DFT results

Formula & Space group & System & Theory & Remark & Result & experimental value \\
\hline
CrIr4(001) & I4/m & 7.5 Å thick film & PBEsol+DMFT & - & highest long-lived on-site d-electron moment in the paramagnetic (PM) phase 3.803 μB; max. instantaneous d moment 3.998 μB & - \\
Y5AgSeS3 & Cm & - & PET-MAD-S 1.6 (machine-learned potential) & - & isotropic shear modulus μ (Hill approximation) 33.37 GPa; E_VRH 87.70 GPa; highest Gamma-point phonon wavenumber of the calculated cell 270.4 cm-1; formation energy referenced to the C2/m phases of Y5AgSe4 and Y5AgS4 2.660 meV/atom; VRH Poisson's ratio 0.314; polycrystalline longitudinal sound velocity 4.818 km s⁻¹ & - \\
RaGaAs(11-20) & P3m1 & 8.7 Å thick film & HSE06 & - & specific surface energy 0.38 J m⁻² & - \\
Ba2LaRuO6 & R-3 & neutral cobalt interstitial defect, 30-atom supercell & BEEF-vdW & not the ground state & cell spin magnetic moment 8 μB; max. atomic spin moment m_s 1.783 μB & - \\
OsRh4 & C2/m & - & SevenNet-0 (machine-learned potential) & - & bulk modulus 262 GPa & - \\
Fe2CoPt3 & P2/m & (001) surface, 13.0 Å film & GGA-PBEsol & - & work function φ 5.29 eV & - \\
ordered Ba0.8Ca0.2F2(100) & I4/m & 9.5 Å thick film & LDA & doubtful: it includes the strain energy of another functional's geometry & specific surface energy 1.13 J m⁻² & - \\
ordered Cd0.125Zn0.875Se0.125Te0.875 & P1 & neutral interstitial selenium, 32-atom supercell & LC-ωPBE & - & computed largest spacing between adjacent energy levels near the Fermi level 5.912 eV; computed HOMO-LUMO energy gap ΔE_HL 5.912 eV & - \\
ordered Ba2As0.5P0.5(101) & P4/mmm & 13.2 Å thick film & r²SCAN & - & average nearest-neighbor distance 3.304 angstrom; film thickness t from the outermost nuclear positions 11.37 angstrom; shortest nearest-neighbor distance 3.263 angstrom & - \\
ordered LaP0.5As0.5(11-20) & R-3m & 4.3 Å thick film & r²SCAN & - & average nearest-neighbor distance 2.794 angstrom; film thickness t from the outermost nuclear positions 2.022 angstrom; shortest nearest-neighbor distance 2.767 angstrom & - \\
MoPd5 & Cmmm & neutral Mo vacancy, 36-atom cell & r2SCAN+D3(BJ)-ATM & - & electronic DOS in a window of about ±0.4 eV centered on the Fermi energy 0.915 states/eV per atom & - \\
β-ZrSi & Cmcm & (100) surface, 11.2 Å film & GGA-PBEsol & - & work function φ 3.99 eV & - \\
Ni3Ti-type ZrPt3 & - & - & r²SCAN & - & unit-cell parameter a 5.688 angstrom; lattice parameter c 9.296 angstrom & a = 5.624, c = 9.213 Å (D0_24) \\
CaZn2Al2 & I4/mmm & - & r²SCAN & - & c33 118.1 GPa; c44 48.10 GPa; VRH Poisson's ratio 0.230; polycrystalline longitudinal sound velocity 5.737 km s⁻¹; S-wave velocity of the polycrystalline material 3.397 km s⁻¹; Debye temperature derived from elastic moduli 419.9 K & - \\
ordered LaGa0.5Al2.5 & Amm2 & - & HSE12s & - & V/N 22.2 Å3/atom & - \\
ordered PtSSe0.75Te0.25 & Pm & antimony substituting for sulfur (site 3 of 4), 1 in every 8 substituted & r2SCAN+D3(BJ)-ATM & - & electronic DOS in a window of about ±0.4 eV centered on the Fermi energy 0.209 states/eV per atom & - \\
HfRuCo4 & F-43m & - & r²SCAN & - & net spin moment 1.26 Bohr magnetons per atom & - \\
HfRhAs & - & (10-10) surface slab, approximately 11 Å thick, indexed in the unit cell of the ordered structure & GGA-PBEsol & - & electronic DOS in a window of about ±0.2 eV centered on the Fermi energy 0.668 states/eV per atom & - \\
Fe5PtPd3Ni(110) & P4mm & 3.7 Å thick film & HSE06 & - & electronic DOS in a window of about ±0.2 eV centered on the Fermi energy 0.320 states/eV per atom; spin polarization around the Fermi energy -32.90 %; max. atomic spin moment m_s 3.598 μB & - \\
AlSb & Pa-3 & Hg substituting for Al, 1 in 16 & GGA-PBEsol & - & computed HOMO-LUMO energy gap ΔE_HL 0.000 eV & - \\
B2CSe & I-42d & - & DD-r2SCANH & - & strong-absorption onset (α = 10 μm⁻¹) 4.747 eV; power reflection coefficient at 589 nm 23.41 %; real part of the complex refractive index at 589 nm 2.874; extinction coefficient κ (λ = 589 nm) 0.001; real part of the complex refractive index at 193 nm 4.631; extinction coefficient κ (λ = 193 nm) 2.009 & - \\
Ba2MgF6 & - & (100) surface slab, slab thickness of about 8 Å, indexed in the ordered cell, F atoms nearest the surface replaced with H & GGA-PBEsol & - & VBM depth below vacuum 4.72 eV & - \\
Cs2K2ZnSb2 & R-3m & neutral antimony vacancy, 28-atom supercell & HSE06 & - & computed largest spacing between adjacent energy levels near the Fermi level 0.783 eV; cell spin magnetic moment 1 μB; max. atomic spin moment m_s 0.078 μB & - \\
NbPt3 & Pmmn & - & LDA & - & electronic DOS in a window of about ±0.4 eV centered on the Fermi energy 0.604 states/eV per atom & - \\